Relaxed structures from a DFT study of these cases:
- an O vacancy with 2 N in place of 2 O beside it near the interface of amorphous SiO2 on amorphous InGaZnO4
- an O vacancy near the interface of amorphous SiO2 on amorphous InGaZnO4

They can include metastable forms and reference structures, such as a clean host or a free molecule. Learned potentials proposed many of the starting structures, and made any amorphous part.

A periodic cell (Ga20In20N2O147Si35Zn20, charge -2), relaxed in r2SCAN:
244
Lattice="11 0 0 0 11 0 0 0 26.3236" pbc="T T T"
O 6.873 4.547 0.033
O 4.745 10.307 0.035
O 7.621 9.972 0.149
Si 9.312 10.073 0.074
O 9.752 0.56 0.335
O 6.706 1.892 0.391
O 1.551 7.49 0.518
Zn 8.829 2.137 0.632
O 4.622 3.772 0.56
Zn 0.474 5.795 0.57
Ga 6.27 0.155 0.717
O 2.152 2.518 0.706
O 2.088 10.457 0.787
In 5.417 5.802 0.995
O 9.581 6.049 1.002
O 6.708 7.437 1.139
O 10.011 9.058 1.15
Ga 0.904 8.746 1.923
Zn 2.965 3.907 1.988
In 8.696 7.581 1.966
O 8.989 3.279 2.149
In 1.872 1.033 2.192
O 1.052 4.765 2.174
O 6.049 10.794 2.469
O 4.262 5.42 2.69
Zn 4.607 9.409 2.735
Ga 10.636 3.675 2.837
O 2.659 8.486 2.836
O 5.953 2.884 3.13
O 10.895 7.526 3.109
O 0.713 10.295 3.111
O 0.359 2.043 3.226
O 3.492 10.951 3.286
O 3.083 2.549 3.412
Zn 7.829 2.601 3.518
O 8.166 8.643 3.644
Ga 5.541 4.542 3.811
Zn 3.595 7.009 3.755
O 7.003 5.664 3.855
Zn 0.756 5.951 3.919
Zn 7.387 10.359 3.899
In 5.009 1.236 3.983
O 5.089 8.205 4.22
Ga 2.213 9.904 4.159
O 8.527 0.903 4.253
O 10.301 4.622 4.433
In 10.63 0.679 4.64
Zn 6.793 7.462 4.796
O 2.358 6.19 4.95
In 9.919 8.231 4.864
Ga 2.553 2.278 5.181
O 6.054 10.86 5.225
O 1.753 0.612 5.335
O 7.302 3.234 5.487
O 4.753 4.665 5.464
In 8.354 5.06 5.455
O 2.619 9.053 5.7
O 8.456 7.093 5.813
O 10.594 9.917 5.752
O 4.267 1.971 5.859
Zn 4.979 9.309 5.96
O 1.839 3.66 6.173
O 0.141 7.083 6.191
O 10.168 1.97 6.271
Zn 10.888 3.786 6.276
Ga 3.132 5.043 6.323
In 8.021 1.387 6.378
Ga 1.857 7.6 6.561
Ga 5.635 3.591 6.745
O 6.158 7.979 6.953
O 9.54 4.881 7.211
In 1.978 10.57 7.243
O 3.034 6.488 7.437
O 8.162 10.551 7.378
O 6.154 1.89 7.503
O 4.204 10.197 7.525
Ga 4.517 1.016 7.594
O 6.655 4.944 7.609
Zn 10.049 9.934 7.648
Ga 10.079 6.642 7.708
Ga 7.532 8.855 7.801
O 3.983 3.988 7.912
O 2.759 1.375 8.066
O 1.588 8.712 8.221
O 9.248 8.212 8.266
O 0.324 0.12 8.408
Zn 10.424 1.821 8.354
O 8.514 2.324 8.378
Zn 5.705 6.634 8.397
Ga 2.445 3.073 8.601
Ga 7.979 4.148 8.736
O 0.628 3.34 8.867
O 0.482 6.176 8.851
Ga 6.839 1.522 9.281
In 2.334 7.021 9.442
O 5.083 0.742 9.544
O 4.386 7.669 9.516
O 6.87 9.12 9.521
In 4.779 9.653 9.649
Ga 10.745 4.756 9.796
O 6.605 3.275 9.905
Zn 4.895 4.243 9.894
N 8.946 5.162 9.93
Zn 1.04 9.702 10.049
O 3.266 3.053 10.32
O 6.13 5.926 10.383
O 7.718 0.752 10.687
O 3.405 5.62 10.669
In 8.411 9.796 10.749
O 10.387 10.443 10.75
O 2.982 10.245 10.782
O 1.532 8.055 11.142
In 3.508 1.204 11.189
Ga 7.871 5.936 11.301
O 9.758 2.512 11.419
Ga 4.769 6.735 11.357
O 0.579 5.002 11.457
Zn 2.361 4.233 11.577
Ga 10.685 0.958 11.812
In 7.657 2.581 11.775
O 1.407 1.632 11.982
O 4.772 8.454 12.123
O 5.549 2.025 12.157
Zn 10.418 3.868 12.611
O 7.491 4.479 12.554
In 0.382 6.86 12.57
O 7.482 9.498 12.576
In 2.758 8.998 12.748
Zn 8.385 7.7 12.899
O 4.65 5.675 13.127
O 9.945 0.079 13.325
N 10.154 8.314 13.278
O 3.601 0.929 13.356
O 2.535 4.129 13.517
O 2.311 6.844 13.492
Zn 7.971 0.107 13.609
Si 5.156 1.399 13.617
Ga 5.819 9.136 13.567
O 10.14 5.441 13.704
O 1.294 10.03 13.758
O 6.012 0.035 13.899
Si 3.212 5.572 13.943
In 1.879 2.037 14.024
O 8.198 2.026 13.966
In 6.091 4.301 14.037
Si 10.71 9.727 13.951
O 10.84 2.667 14.127
O 6.879 7.849 14.444
O 4.121 9.149 14.583
O 5.29 2.559 14.708
Si 9.442 2.466 14.935
Si 9.743 5.364 15.265
O 3.49 5.602 15.538
O 10.22 9.872 15.543
O 9.04 3.922 15.558
O 6.367 5.462 15.629
O 8.756 6.554 15.739
Si 7.147 6.842 15.698
O 2.167 2.055 16.005
O 9.72 1.426 16.146
O 0.128 5.46 16.112
Si 4.043 9.653 16.128
O 5.342 10.563 16.413
O 2.733 10.513 16.52
O 7.886 10.674 16.571
Si 9.501 10.876 16.562
Si 2.503 1.006 17.145
O 4.493 3.707 17.076
Si 3.679 5.084 17.05
O 6.669 7.558 17.08
O 4.158 8.427 17.175
Si 6.524 0.135 17.312
O 6.359 1.745 17.44
Si 0.643 5.388 17.62
O 2.187 4.907 17.693
Si 5.276 7.508 17.895
O 3.818 1.401 18.035
Si 5.011 2.487 17.967
O 4.546 6.076 18.004
O 10.044 10.646 18.069
O 1.312 0.965 18.241
O 0.547 6.89 18.251
O 10.671 4.418 18.494
O 6.452 10.538 18.825
Si 10.943 0.629 18.982
O 10.063 1.961 19.279
O 5.712 8.056 19.377
O 5.375 3.048 19.454
O 2.555 8.025 19.602
Si 1.109 7.293 19.695
Si 10.367 3.463 19.755
Si 5.821 9.581 19.946
O 4.278 9.916 20.349
O 0.278 10.935 20.397
O 3.123 3.979 20.451
O 0.113 8.307 20.475
O 1.282 5.945 20.561
O 0.665 3.409 20.718
Si 4.703 3.809 20.687
O 9.126 4.02 20.665
O 5.28 5.314 20.887
Si 3.283 8.753 20.858
Si 1.758 4.511 21.102
Si 0.563 9.642 21.293
O 6.655 9.749 21.312
O 4.009 7.596 21.744
O 2.122 9.482 21.713
O 4.938 2.967 22.047
Si 5.004 6.369 22.078
Si 8.809 3.921 22.248
O 6.45 6.957 22.436
O 7.525 2.985 22.514
O 1.914 4.704 22.694
O 10.771 9.792 22.672
O 8.869 8.011 22.824
Si 6.708 10.337 22.831
O 6.04 0.808 22.944
O 8.515 5.383 22.926
Si 6.094 2.411 23.021
O 10.134 3.396 23.008
O 8.293 10.578 23.123
Si 7.841 6.838 23.206
O 4.373 5.528 23.339
Si 9.4 9.442 23.4
Si 2.918 5.043 23.902
O 6.053 9.327 23.88
O 5.782 2.921 24.525
Si 10.548 3.431 24.58
O 2.376 6.333 24.737
O 0.726 2.348 24.807
O 2.967 3.673 24.772
O 7.589 6.867 24.815
O 9.688 9.375 24.977
O 2.979 0.915 25.097
O 2.838 9.072 25.074
O 10.891 4.927 25.158
O 9.122 3.165 25.343
Si 2.235 2.357 25.421
In 8.699 5.252 25.697
Si 2.762 7.569 25.725
In 6.204 8.419 25.673
Si 3.146 10.474 25.888
Si 5.933 3.223 26.11
O 4.313 7.272 26.216

A periodic cell (Ga20In20N2O147Si35Zn20), relaxed in r2SCAN:
244
Lattice="11 0 0 0 11 0 0 0 26.3236" pbc="T T T"
O 6.88 4.558 0.028
Si 9.328 10.1 0.089
O 4.74 10.303 0.088
O 7.636 9.992 0.189
O 9.781 0.578 0.384
O 6.721 1.908 0.425
O 1.575 7.494 0.522
Zn 8.835 2.155 0.601
O 4.638 3.777 0.595
Zn 0.476 5.817 0.551
Ga 6.278 0.169 0.731
O 2.149 2.515 0.725
O 2.083 10.434 0.808
In 5.428 5.825 0.969
O 9.58 6.053 1.004
O 6.703 7.471 1.142
O 10.042 9.075 1.152
In 8.695 7.614 1.923
Ga 0.93 8.778 1.892
Zn 2.995 3.912 1.957
In 1.869 1.032 2.195
O 9.044 3.269 2.153
O 1.079 4.774 2.168
O 6.038 10.84 2.497
O 4.268 5.462 2.683
Zn 4.579 9.447 2.673
Ga 10.692 3.66 2.821
O 2.68 8.51 2.849
O 10.943 7.537 3.098
O 0.72 10.313 3.13
O 6 2.909 3.169
O 0.44 2.072 3.33
O 3.485 10.984 3.32
O 3.138 2.592 3.436
Zn 7.857 2.558 3.468
O 8.202 8.678 3.627
Ga 5.531 4.571 3.78
O 6.991 5.694 3.807
Zn 3.645 7.053 3.755
Zn 0.81 5.963 3.86
Zn 7.404 10.385 3.867
In 5.006 1.278 3.984
O 8.554 0.917 4.247
O 5.119 8.295 4.213
Ga 2.216 9.911 4.173
O 10.363 4.6 4.437
In 10.63 0.669 4.673
Zn 6.828 7.516 4.752
In 9.96 8.23 4.834
O 2.385 6.211 4.961
Ga 2.55 2.275 5.168
O 6.149 0 5.27
In 8.416 5.066 5.265
O 1.753 0.624 5.388
O 4.754 4.678 5.449
O 7.304 3.268 5.584
O 8.496 7.067 5.746
O 2.675 9.078 5.716
O 10.683 9.882 5.757
O 4.26 1.982 5.907
Zn 5.037 9.431 5.931
O 1.823 3.633 6.23
O 0.195 7.068 6.186
O 10.091 1.917 6.334
Zn 10.848 3.705 6.264
Ga 3.126 5.024 6.289
In 7.9 1.325 6.38
Ga 1.925 7.59 6.524
Ga 5.654 3.604 6.706
O 6.193 8.065 6.865
O 9.482 4.887 7.148
In 1.98 10.544 7.26
O 8.202 10.495 7.317
O 3.231 6.524 7.393
O 6.093 1.982 7.647
Zn 10.049 9.88 7.612
O 4.258 10.234 7.568
Ga 4.489 1.063 7.666
O 6.516 5.01 7.677
Ga 10.137 6.634 7.678
Ga 7.543 8.838 7.848
O 3.893 3.975 7.891
Zn 5.331 6.688 7.961
O 2.72 1.329 8.162
O 1.632 8.645 8.204
O 9.259 8.158 8.259
Zn 10.315 1.718 8.371
O 8.422 2.374 8.441
Ga 8.111 4.265 8.448
O 0.306 0.043 8.458
Ga 2.314 3.067 8.483
O 0.51 3.267 8.808
O 0.575 6.075 8.784
In 2.404 7.011 9.435
Ga 6.766 1.779 9.455
O 4.49 7.629 9.504
O 6.876 9.245 9.53
O 5.021 0.835 9.686
In 4.79 9.668 9.67
Zn 4.726 4.152 9.757
Ga 10.775 4.71 9.778
N 8.985 5.15 9.84
Zn 0.933 9.628 10
O 6.543 3.596 10.079
O 3.09 3.06 10.263
O 3.598 5.589 10.643
O 2.87 10.151 10.671
O 7.607 0.812 10.771
O 10.294 10.382 10.784
In 8.296 9.849 10.888
In 3.209 1.145 11.001
Ga 7.611 5.133 11.066
O 6.614 6.59 11.108
O 1.487 7.971 11.116
O 0.611 4.954 11.431
Ga 4.872 6.767 11.416
O 9.756 2.459 11.487
Zn 2.443 4.29 11.598
Ga 10.636 0.872 11.851
O 1.323 1.576 11.995
In 7.781 2.361 12.14
O 4.687 8.526 12.094
O 5.689 2.327 12.403
Zn 10.531 3.797 12.642
In 0.383 6.79 12.559
O 7.628 4.363 12.737
In 2.7 8.978 12.719
O 7.497 9.402 12.753
O 3.595 0.937 13.117
O 4.61 5.645 13.177
N 10.211 8.281 13.286
O 9.861 0.017 13.365
O 2.493 4.121 13.53
O 2.29 6.832 13.497
Si 5.086 1.4 13.614
Zn 8.453 7.883 13.648
Ga 5.728 9.109 13.558
O 10.161 5.396 13.691
O 1.279 10.069 13.724
O 5.952 0.028 13.794
In 1.916 1.982 14.023
In 5.919 4.116 13.981
Si 3.177 5.561 13.994
Si 10.717 9.719 13.974
Zn 7.916 10.985 14.001
O 8.209 1.92 14.218
O 10.861 2.6 14.156
O 6.712 7.712 14.486
O 4.08 9.125 14.577
O 5.043 2.43 14.836
Si 9.524 2.427 15.062
Si 9.754 5.336 15.256
O 9.131 3.891 15.642
O 6.335 5.231 15.595
O 3.438 5.586 15.585
O 8.662 6.504 15.588
O 10.228 9.823 15.571
Si 7.021 6.639 15.71
O 2.132 1.97 16.001
O 0.09 5.571 16.131
Si 4.053 9.607 16.136
O 9.862 1.387 16.248
O 5.38 10.508 16.35
O 7.903 10.716 16.444
O 2.743 10.455 16.525
Si 9.541 10.845 16.614
O 4.419 3.673 17.128
Si 3.605 5.044 17.103
O 6.638 7.34 17.11
Si 2.486 0.941 17.16
O 4.203 8.384 17.17
Si 6.528 0.116 17.275
O 6.332 1.714 17.434
O 2.104 4.869 17.707
Si 0.586 5.422 17.651
Si 5.253 7.432 17.944
O 3.805 1.339 18.038
Si 4.979 2.449 17.987
O 4.458 6.038 18.063
O 9.986 10.596 18.138
O 1.283 0.866 18.236
O 0.537 6.916 18.289
O 10.588 4.449 18.484
O 6.52 10.456 18.754
Si 10.917 0.608 19.02
O 10.061 1.964 19.256
O 5.742 8.018 19.385
O 5.364 3.004 19.469
O 2.571 8.042 19.6
Si 10.338 3.472 19.748
Si 1.128 7.309 19.727
Si 5.863 9.557 19.924
O 4.321 9.915 20.298
O 3.12 3.954 20.447
O 0.246 10.953 20.448
O 0.145 8.321 20.518
O 1.317 5.953 20.573
O 0.652 3.427 20.684
Si 4.7 3.796 20.695
O 9.104 4.01 20.673
Si 3.313 8.777 20.846
O 5.271 5.307 20.877
Si 1.761 4.503 21.1
Si 0.593 9.66 21.331
O 6.689 9.759 21.287
O 4.033 7.616 21.735
O 2.168 9.534 21.698
O 4.937 2.975 22.066
Si 5.009 6.371 22.068
Si 8.812 3.929 22.263
O 6.462 6.949 22.426
O 7.524 3.007 22.551
O 1.916 4.67 22.697
O 10.825 9.778 22.726
O 8.88 8.026 22.831
Si 6.743 10.352 22.808
O 6.06 0.814 22.928
O 8.538 5.395 22.949
Si 6.096 2.414 23.033
O 10.149 3.403 23.003
O 8.329 10.596 23.093
Si 7.85 6.851 23.203
O 4.37 5.536 23.331
Si 9.421 9.453 23.405
Si 2.92 5.039 23.897
O 6.09 9.349 23.87
O 5.769 2.896 24.549
Si 10.56 3.439 24.573
O 2.374 6.335 24.728
O 0.731 2.353 24.82
O 2.973 3.685 24.8
O 7.59 6.883 24.816
O 9.672 9.399 24.991
O 2.983 0.916 25.131
O 2.847 9.08 25.076
O 10.9 4.934 25.16
O 9.126 3.18 25.33
Si 2.238 2.363 25.432
In 8.708 5.268 25.673
Si 2.773 7.569 25.71
In 6.223 8.436 25.655
Si 3.146 10.47 25.903
Si 5.941 3.228 26.121
O 4.328 7.28 26.194

A periodic cell (Ga20In20N2O147Si35Zn20), relaxed in r2SCAN:
244
Lattice="11 0 0 0 11 0 0 0 26.3236" pbc="T T T"
O 6.887 4.544 0.046
Si 9.333 10.087 0.079
O 4.74 10.294 0.11
O 7.64 9.972 0.189
O 9.778 0.57 0.358
O 6.729 1.896 0.427
O 1.599 7.485 0.524
Zn 8.849 2.151 0.605
O 4.645 3.764 0.611
Zn 0.487 5.82 0.556
Ga 6.29 0.155 0.732
O 2.16 2.501 0.739
O 2.083 10.411 0.816
In 5.434 5.815 0.97
O 9.592 6.055 1.01
O 6.707 7.463 1.143
O 10.06 9.076 1.146
In 8.704 7.622 1.912
Ga 0.976 8.787 1.883
Zn 3.019 3.904 1.968
O 9.082 3.278 2.147
In 1.907 1.024 2.208
O 1.117 4.778 2.167
O 6.077 10.838 2.505
O 4.301 5.465 2.7
Zn 4.629 9.442 2.692
Ga 10.732 3.663 2.819
O 2.74 8.509 2.855
O 0.005 7.537 3.086
O 0.765 10.307 3.139
O 6.04 2.914 3.177
O 0.47 2.071 3.318
O 3.53 10.99 3.319
O 3.177 2.599 3.455
Zn 7.897 2.564 3.462
O 8.239 8.684 3.619
Ga 5.574 4.578 3.787
O 7.033 5.7 3.811
Zn 3.704 7.06 3.776
Zn 0.871 5.97 3.863
Zn 7.459 10.398 3.861
In 5.049 1.281 3.995
O 8.598 0.932 4.243
O 5.174 8.303 4.249
Ga 2.265 9.91 4.173
O 10.419 4.604 4.438
In 10.676 0.686 4.681
Zn 6.888 7.526 4.765
In 10.012 8.234 4.808
O 2.441 6.217 4.984
Ga 2.611 2.281 5.192
O 6.215 0.018 5.279
In 8.472 5.068 5.253
O 1.802 0.634 5.391
O 4.8 4.683 5.46
O 7.35 3.281 5.591
O 8.561 7.064 5.727
O 2.738 9.096 5.722
O 10.686 9.895 5.733
O 4.319 1.982 5.928
Zn 5.127 9.454 5.964
O 0.263 7.099 6.175
O 10.119 1.942 6.327
O 1.873 3.639 6.254
Zn 10.897 3.719 6.271
Ga 3.181 5.035 6.314
In 7.94 1.336 6.378
Ga 1.994 7.607 6.532
Ga 5.706 3.613 6.71
O 6.288 8.104 6.905
O 9.542 4.917 7.151
In 2.081 10.557 7.261
O 3.32 6.553 7.407
O 8.242 10.549 7.389
Zn 10.101 9.91 7.597
O 4.344 10.237 7.61
Ga 4.562 1.071 7.719
O 6.15 2.012 7.674
O 6.561 5.028 7.679
Ga 10.211 6.666 7.662
O 3.927 3.991 7.904
Zn 5.397 6.712 7.939
Ga 7.613 8.882 7.93
O 2.79 1.345 8.186
O 9.34 8.185 8.243
O 1.728 8.653 8.211
O 0.387 0.075 8.374
Zn 10.355 1.723 8.362
Ga 8.17 4.313 8.435
O 8.476 2.43 8.455
Ga 2.341 3.077 8.484
O 0.536 3.28 8.817
O 0.643 6.081 8.771
In 2.496 7.026 9.443
Ga 6.855 1.812 9.471
O 4.647 7.612 9.565
O 7 9.22 9.64
O 5.093 0.858 9.71
In 4.909 9.681 9.747
Zn 4.746 4.146 9.761
Ga 10.795 4.74 9.768
N 8.999 5.22 9.845
Zn 1.009 9.659 9.97
O 6.571 3.656 10.114
O 3.109 3.085 10.274
O 3.688 5.61 10.669
O 2.934 10.168 10.676
O 10.402 10.51 10.66
O 7.696 0.816 10.755
In 3.253 1.167 11.019
In 8.46 9.854 11.014
Ga 7.652 5.088 11.097
O 1.509 7.977 11.074
O 0.611 4.996 11.425
O 9.749 2.547 11.474
O 6.787 6.638 11.549
Ga 4.951 6.797 11.484
Zn 2.444 4.344 11.577
Ga 10.661 0.966 11.779
O 1.351 1.614 11.997
O 4.658 8.54 12.131
In 7.788 2.292 12.195
O 5.682 2.26 12.387
In 0.279 6.864 12.48
Zn 10.511 3.861 12.656
In 2.656 8.955 12.711
O 7.313 9.516 12.729
O 7.638 4.302 12.765
N 9.799 8.283 12.82
Zn 7.995 7.618 12.969
O 9.71 0.006 13.139
O 3.55 0.945 13.152
O 4.564 5.692 13.2
O 2.457 4.16 13.513
O 2.19 6.843 13.483
Si 5.039 1.432 13.642
Ga 5.639 9.172 13.632
O 1.016 9.781 13.604
O 10.167 5.448 13.71
Si 10.417 9.612 13.717
O 5.859 0.07 13.97
In 1.917 2.095 14.021
In 5.909 4.176 13.992
Si 3.114 5.604 13.996
O 10.825 2.579 14.113
Zn 7.824 10.944 14.068
O 8.175 1.879 14.255
O 6.635 7.727 14.435
O 3.972 9.147 14.601
O 4.95 2.535 14.797
Si 9.508 2.41 15.049
Si 9.718 5.358 15.266
O 9.903 9.74 15.322
O 9.126 3.881 15.617
O 6.323 5.29 15.597
O 3.375 5.614 15.586
O 8.642 6.521 15.606
Si 7.013 6.711 15.673
O 2.087 2.013 16.001
O 9.872 1.308 16.174
O 0.058 5.553 16.151
Si 3.953 9.609 16.168
O 5.29 10.472 16.434
O 2.653 10.484 16.525
O 7.819 10.734 16.462
Si 9.464 10.774 16.501
O 4.382 3.691 17.114
Si 3.573 5.065 17.099
O 6.575 7.438 17.052
Si 2.43 0.979 17.157
O 4.079 8.368 17.184
Si 6.457 0.122 17.304
O 6.267 1.724 17.407
O 2.084 4.88 17.726
Si 0.546 5.378 17.668
Si 5.206 7.458 17.914
O 3.75 1.363 18.035
Si 4.93 2.467 17.98
O 4.457 6.042 18.046
O 10.022 10.496 17.985
O 1.236 0.91 18.235
O 0.449 6.855 18.339
O 10.58 4.348 18.472
O 6.476 10.506 18.802
Si 10.858 0.534 18.941
O 9.981 1.872 19.227
O 5.704 8.037 19.356
O 5.336 3.01 19.459
O 2.502 7.973 19.629
Si 10.309 3.372 19.733
Si 1.065 7.228 19.771
Si 5.802 9.564 19.928
O 4.246 9.895 20.277
O 0.167 10.835 20.352
O 3.087 3.891 20.467
O 1.261 5.859 20.593
O 0.087 8.222 20.589
O 0.625 3.32 20.675
Si 4.674 3.787 20.695
O 9.089 3.933 20.665
Si 3.254 8.751 20.844
O 5.213 5.311 20.858
Si 1.716 4.411 21.114
Si 0.529 9.608 21.315
O 6.609 9.746 21.305
O 4.004 7.619 21.744
O 2.106 9.516 21.687
O 4.949 2.979 22.066
Si 4.971 6.362 22.063
Si 8.807 3.896 22.257
O 6.429 6.924 22.431
O 7.532 2.966 22.574
O 1.879 4.596 22.713
O 10.764 9.802 22.702
O 8.843 8.013 22.822
Si 6.686 10.337 22.824
O 8.522 5.377 22.902
O 6.014 0.803 22.954
Si 6.088 2.404 23.046
O 10.15 3.4 23.008
O 8.272 10.575 23.109
Si 7.829 6.821 23.187
O 4.331 5.514 23.313
Si 9.378 9.442 23.399
Si 2.89 5.013 23.894
O 6.035 9.332 23.884
O 5.763 2.898 24.559
Si 10.561 3.435 24.578
O 2.356 6.323 24.714
O 0.728 2.346 24.835
O 2.971 3.675 24.82
O 7.584 6.848 24.804
O 9.657 9.376 24.981
O 2.979 0.9 25.145
O 2.858 9.067 25.077
O 10.899 4.929 25.168
O 9.125 3.177 25.331
Si 2.237 2.349 25.445
In 8.713 5.26 25.688
Si 2.781 7.55 25.697
In 6.226 8.413 25.653
Si 3.152 10.452 25.912
Si 5.946 3.217 26.132
O 4.337 7.248 26.17

A periodic cell (Ga20In20N2O147Si35Zn20, charge +1, net moment 1 μB), relaxed in r2SCAN:
244
Lattice="11 0 0 0 11 0 0 0 26.3236" pbc="T T T"
O 6.877 4.569 0.019
Si 9.327 10.117 0.096
O 4.72 10.308 0.121
O 7.634 10.008 0.199
O 9.786 0.589 0.417
O 6.716 1.923 0.426
Zn 0.476 5.824 0.535
O 1.573 7.5 0.521
Zn 8.829 2.167 0.582
O 4.635 3.79 0.59
Ga 6.271 0.184 0.727
O 2.135 2.525 0.718
O 2.057 10.433 0.808
In 5.428 5.838 0.958
O 9.581 6.055 1.006
O 6.701 7.486 1.147
O 10.039 9.082 1.153
Zn 2.999 3.919 1.936
In 8.693 7.621 1.915
Ga 0.921 8.795 1.874
O 9.055 3.272 2.146
In 1.849 1.043 2.181
O 1.083 4.786 2.165
O 6.029 10.868 2.498
Zn 4.56 9.469 2.631
O 4.27 5.478 2.68
Ga 10.696 3.675 2.816
O 2.665 8.523 2.843
O 10.94 7.552 3.1
O 0.701 10.327 3.136
O 6.007 2.929 3.183
O 3.468 -0.001 3.312
O 0.46 2.101 3.361
O 3.147 2.608 3.422
Zn 7.859 2.559 3.441
O 8.2 8.687 3.63
Zn 3.643 7.069 3.737
Ga 5.525 4.59 3.779
O 6.985 5.715 3.82
Zn 0.818 5.978 3.835
Zn 7.392 10.394 3.851
In 4.994 1.293 3.968
O 8.547 0.926 4.243
O 5.109 8.325 4.189
Ga 2.207 9.917 4.159
O 10.359 4.616 4.435
In 10.62 0.675 4.665
Zn 6.821 7.535 4.737
In 9.962 8.248 4.828
O 2.384 6.227 4.961
Ga 2.524 2.283 5.136
O 6.147 0.025 5.269
In 8.417 5.087 5.254
O 1.736 0.633 5.391
O 4.749 4.691 5.456
O 7.303 3.29 5.609
O 2.65 9.094 5.715
O 8.499 7.09 5.767
O 10.672 9.898 5.782
O 4.231 1.988 5.895
Zn 5.021 9.449 5.898
O 1.807 3.633 6.222
Zn 10.83 3.7 6.24
O 0.194 7.091 6.193
O 10.077 1.911 6.343
Ga 3.111 5.02 6.279
In 7.874 1.323 6.363
Ga 1.93 7.591 6.507
Ga 5.656 3.613 6.696
O 6.163 8.059 6.828
O 9.478 4.901 7.149
In 1.924 10.55 7.247
O 8.167 10.501 7.335
O 3.22 6.521 7.395
O 4.241 10.234 7.545
Ga 4.456 1.066 7.624
O 6.057 1.989 7.646
Zn 10.01 9.893 7.616
O 6.491 5.011 7.704
Ga 10.126 6.654 7.662
Ga 7.525 8.816 7.8
O 3.861 3.972 7.892
Zn 5.305 6.681 7.92
O 2.693 1.308 8.173
O 1.645 8.652 8.225
O 9.237 8.163 8.279
Zn 10.284 1.726 8.367
O 8.391 2.383 8.437
Ga 8.111 4.274 8.428
O 0.261 0.032 8.521
Ga 2.292 3.054 8.469
O 0.492 3.263 8.796
O 0.553 6.097 8.801
Ga 6.733 1.791 9.438
In 2.403 6.998 9.428
O 4.5 7.604 9.511
O 6.829 9.192 9.486
In 4.757 9.662 9.613
O 4.998 0.82 9.685
Zn 4.699 4.138 9.733
Ga 10.764 4.705 9.754
N 8.971 5.113 9.858
Zn 0.922 9.61 9.974
O 6.508 3.596 10.104
O 3.066 3.038 10.262
O 7.594 0.796 10.725
O 3.598 5.586 10.653
O 2.857 10.112 10.688
In 8.239 9.838 10.798
O 10.281 10.222 10.912
In 3.209 1.119 10.989
Ga 7.59 5.085 11.071
O 1.46 7.949 11.145
O 6.673 6.594 11.25
O 0.611 4.893 11.419
Ga 4.903 6.762 11.389
O 9.761 2.357 11.507
Zn 2.465 4.27 11.6
Ga 10.643 0.782 11.883
O 1.326 1.476 12.026
In 7.779 2.305 12.135
O 4.708 8.51 12.09
O 5.697 2.3 12.397
In 0.459 6.711 12.535
Zn 10.504 3.756 12.617
O 7.668 4.304 12.743
In 2.735 8.975 12.708
O 7.554 9.369 12.726
O 3.606 0.908 13.114
O 4.623 5.612 13.177
O 9.895 10.928 13.448
O 2.49 4.115 13.533
O 2.307 6.822 13.515
N 10.247 8.224 13.455
Si 5.098 1.369 13.605
Zn 8.402 7.843 13.583
Ga 5.731 9.091 13.553
O 10.188 5.411 13.668
O 1.329 9.988 13.819
O 5.981 10.995 13.753
In 1.946 1.995 14.027
In 5.938 4.087 13.977
Si 3.201 5.544 14.004
O 10.871 2.586 14.145
Si 10.789 9.748 14.147
Zn 7.92 10.947 14.061
O 8.238 1.874 14.215
O 6.702 7.718 14.495
O 4.088 9.121 14.569
O 5.065 2.394 14.831
Si 9.541 2.409 15.059
Si 9.768 5.329 15.24
O 8.673 6.514 15.517
O 9.143 3.885 15.609
O 6.363 5.214 15.581
O 3.457 5.58 15.59
Si 7.028 6.629 15.706
O 10.287 9.785 15.704
O 2.126 1.943 16.003
O 0.091 5.588 16.12
Si 4.071 9.598 16.133
O 9.888 1.371 16.246
O 5.396 10.511 16.322
O 7.916 10.715 16.434
O 2.758 10.435 16.533
Si 9.543 10.855 16.685
O 4.413 3.661 17.12
Si 3.612 5.041 17.113
O 6.671 7.312 17.116
Si 2.488 0.922 17.169
O 4.247 8.373 17.156
Si 6.527 0.115 17.274
O 6.332 1.711 17.436
Si 0.59 5.448 17.649
O 2.104 4.884 17.7
O 3.805 1.329 18.042
Si 4.977 2.445 17.995
Si 5.282 7.42 17.952
O 4.479 6.03 18.065
O 1.274 0.836 18.229
O 9.946 10.631 18.214
O 0.549 6.948 18.268
O 10.581 4.484 18.475
O 6.532 10.441 18.74
Si 10.923 0.639 19.061
O 10.079 2.005 19.254
O 5.769 8.011 19.386
O 5.359 3.011 19.469
O 2.584 8.059 19.586
Si 1.133 7.344 19.713
Si 10.342 3.514 19.751
Si 5.882 9.552 19.927
O 4.34 9.913 20.289
O 3.129 4.008 20.433
O 0.266 0.005 20.492
O 0.155 8.373 20.488
O 1.304 5.989 20.564
O 0.663 3.465 20.673
Si 4.704 3.814 20.696
O 9.105 4.046 20.67
Si 3.326 8.782 20.841
O 5.303 5.313 20.886
Si 1.767 4.544 21.093
Si 0.611 9.685 21.341
O 6.708 9.763 21.285
O 4.04 7.614 21.724
O 2.186 9.544 21.696
O 4.921 2.984 22.064
Si 5.022 6.378 22.073
Si 8.808 3.952 22.259
O 6.466 6.972 22.439
O 7.512 3.04 22.536
O 1.921 4.701 22.689
O 10.845 9.778 22.738
O 8.888 8.044 22.837
Si 6.759 10.371 22.804
O 6.072 0.831 22.904
Si 6.092 2.43 23.023
O 10.145 3.413 22.992
O 8.543 5.414 22.96
O 8.346 10.616 23.084
Si 7.857 6.871 23.21
O 4.377 5.544 23.333
Si 9.432 9.471 23.408
Si 2.925 5.047 23.895
O 6.102 9.382 23.879
O 5.766 2.899 24.544
Si 10.556 3.445 24.562
O 2.38 6.335 24.737
O 0.723 2.355 24.809
O 2.969 3.685 24.789
O 7.599 6.903 24.824
O 9.672 9.428 24.996
O 2.975 0.919 25.137
O 2.843 9.086 25.077
O 10.897 4.937 25.155
O 9.119 3.187 25.315
Si 2.229 2.368 25.422
In 8.71 5.276 25.667
Si 2.774 7.575 25.711
In 6.23 8.447 25.652
Si 3.133 10.473 25.908
Si 5.937 3.24 26.112
O 4.33 7.296 26.197
